hydroxylated anatase TiO2(001) surface (4.7 terminal OH/nm²), surface Ti atom (bonded to 6 O; 1.5 Å below the adsorbate-free surface's top heavy atom) beside intact adsorbed SiH2Cl2, coverage 0.78 per nm²; PBEsol ΔSCF on r2SCAN+rVV10 geometries (remark: its lab check passed, but had no case like this; the real surface's full reconstruction is left out; partly dissociated, with a bond stretched by over 18%; its calibration, in a metal, may not carry over; less sure for a transition metal in a compound); Ti 2p3/2 binding energy (referenced to the vacuum level of the adsorbate-free surface, calibrated to one measured line): 462.90 eV